{"compound": "transfer of one hydrogen atom from CH₃OH* to the surface, leaving CH₂OH*, on Mo(110) initially covered with 2.3 EtCp groups/nm²", "system": "1.75 nm² cell", "method": "r2SCAN+rVV10//rev-vdW-DF2", "remark": "the same calculation in rev-vdW-DF2 missed its lab check on clean surfaces' barriers", "activation energy (E_a) relative to the adsorbed reactant state [eV]": 0.78, "reverse barrier height, E_b,rev, from products at infinite separation on the surface [eV]": 1.63}